Calculated properties

| compound | space group | method | result |
|---|---|---|---|
| Hf6IrTe2 | P-62m | r²SCAN | bandwidth of hyperbolic dispersion 0.12 eV; mean ε2 over 800–2500 nm (interband only, no Drude term) 36 |
| GeRuS | Pmn2_1 | GW (G0W0@r²SCAN) | computed smallest valence-to-conduction band separation at the same k-point 1.23 eV; Z factor at the valence band edge 0.75; quasi-particle pole strength at the conduction band bottom 0.74; computed SOC-corrected band gap 0.96 eV; computed Eg^dir (with SOC) 1.19 eV |